DFT results

compound; system; method; remark; result
SiIOCH(CH2N(CH3)2)(CH3) adsorbed on Ni/Si-terminated NiSi(010) (axes b < a < c); -; rev-vdW-DF2; some starts fell apart, so it may be short-lived; "d(N_ads–Si_surf), shortest 2.16 angstrom; shortest Si-Si bond length at the adsorbate/surface interface 2.31 angstrom; d(I_ads–Ni_surf), shortest 2.75 angstrom; C–C bond distance in the adsorbate 1.52 angstrom; maximum C-N bond length within the adsorbate 1.51 angstrom; internal C-O bond length of the adsorbate 1.43 angstrom"
NH₂ on the fully Si–OH terminated Si(111) surface; non-dissociative adsorption, θ = 0.87 nm⁻²; r2SCAN+rVV10; an idealized termination; "length of the shortest adsorbate-to-surface N-Si bond 1.79 angstrom; largest Δd(N-H) on adsorption -0.004 angstrom"